Computed values

With rVV10, we obtain for tantalum selenide (TaSe5) [#63] (at 3 GPa) a density of states within about 0.4 eV of the Fermi energy of 0.431 states/eV per atom.
Calculations on BP [P42/mnm] with DFT-r2SCAN yield an effective mass of electrons of 0.35 m0. When BP (zincblende, F-43m) is measured, the electron mass is 0.67 m_e (300 K).
Calculations on CCl2F2 [#43] (at 2 GPa) with PBEsol+D3 yield an effective mass of electrons of 2.72 m0.
Calculations on Be2Pb5S5Se2 [#8] with DFT-r2SCAN yield a hole eff. mass (directional harmonic avg.) of 0.789 m0.
Calculations on Ca2Ag3Ga intermetallic [#166] with DFT-HSE06 yield a mean atomic volume of 22 Å³/atom.
With HISS, we obtain for CH7N7O4 [#7] (remark: doubtful) a hole eff. mass (directional harmonic avg.) of 4.360 m0.
Calculations on ordered LaIr2Ge0.5Si1.5 [#115] (-2.4% biaxial strain in the (001) plane) with N12 yield a total energy per atom referenced to zero strain of 17.73 meV/atom and a mean in-plane normal stress in the tension-positive convention of -6.888 GPa.
With DFT-HSE06, we obtain for Sb2O3 [#186] (at 4 GPa) an effective mass of electrons of 0.41 m0.
Calculations on CrFe3 intermetallic [#59] with DFT-PBEsol yield a calculated electronic band gap of 0.0 eV.
With DFT (LDA), we obtain for YGa [Cmcm] (+2% uniaxial strain along [100], other dimensions held) a density of states within about 0.2 eV of the Fermi energy of 0.837 states/eV per atom and an avg. Fermi velocity vF of 2.920 10⁵ m/s.
Calculations on lanthanum rhodium indium germanide (La2RhIn4Ge2) [#139] with MACE-MPA-0 (machine-learned potential) yield a K0 of 63 GPa.
Calculations on AgGa3AsPSe2 [#1] with DFT-r2SCAN yield an effective mass of electrons of 0.09 m0.
With DFT-PBEsol, we obtain for Heusler NbCo2Al (at 8 GPa) (remark: doubtful: the smearing may have much effect on the result) a magnetic moment of 0.5 μ_B/atom. In the lab, NbCo2Al (Fm-3m) at ambient pressure shows a saturation moment per atom of 0.338 μB (at 4.2 or 5 K).
With MACE-MPA-0 (machine-learned potential), we obtain for Ga4Al2N3AsP2 [R3] (+2.4% biaxial strain in the (0001) plane) a mean atomic volume of 16 Å³/atom.
Calculations on magnesium tin bromide (MgSnBr6) [#149] with PET-MAD-S 1.6 (machine-learned potential) yield a c44 of 19.00 GPa, a Poisson's ratio νH in the Hill approximation of 0.259, a longitudinal sound speed in the polycrystalline material of 3.529 km s⁻¹, a polycrystalline shear wave velocity of 2.012 km s⁻¹ and a Debye temperature (elastic) of 218.4 K.
Calculations on lithium magnesium nickel hydride (Li2MgNi3H9) [#164] (-3% biaxial strain in the (0001) plane) with DFT-HSE06 yield a calculated electronic band gap of 0.0 eV.
With DFT-PBEsol, we obtain for Ag2Cu2Zn [R-3m] an E_f of 0.0 eV/atom.
Calculations on SnPdTe3Se [#156] (-0.75% biaxial strain in the (0001) plane) with MACE-MPA-0 (machine-learned potential) yield a total energy per atom referenced to zero strain of 0.655 meV/atom and a mean in-plane normal stress in the tension-positive convention of -0.532 GPa.
With DFT-HSE06, we obtain for strontium iron chromium oxide (SrFeCr2O8) [#164] (-1% uniaxial strain along [11-20]) a magnetic moment of 0.3 μ_B/atom.
With rSCAN, we obtain for GeSe2 [#122] (-1.5% biaxial strain in the (110) plane) a calculated electronic band gap of 2.0 eV. As measured, unstrained GeSe2 (amorphous) has an optical gap of 2.2 eV (optical absorption).
Calculations on ScZrNO2 [#24] with PBE0 yield a calculated electronic band gap of 4.1 eV.
With DFT-PBEsol, we obtain for tantalum cobalt silicide (TaCoSi) [#166] a c44 of 94.90 GPa, a Poisson's ratio νH in the Hill approximation of 0.305, a longitudinal sound speed in the polycrystalline material of 5.618 km s⁻¹, a polycrystalline shear wave velocity of 2.978 km s⁻¹ and a Debye temperature (elastic) of 402.5 K.
With SOGGA, we obtain for CdFeIr2 [Fm-3m] a magnetic moment of 1.1 μ_B/atom.
With HSE06@PBE, we obtain for Cd5ZnS3Se3 [#156] a calculated electronic band gap of 1.5 eV.